We ran HSE06 on monoclinic Ge₅SSeTe₃ in Cm (-2% biaxial strain in the (001) plane) and found that its volume is 24.9 Å^3/atom.